Calculated properties

Calculations on Hg5S3Se2 [R3m] (+2% biaxial strain in the (0001) plane, other dimensions held) with SCAN yield a computed electronic band gap of 0.00 eV.
Calculations on CdZn7Te8 [R3m] (+1% biaxial strain in the (0001) plane) with PBE+D4 yield a mh* (harmonic average over directions) of 0.265 m₀.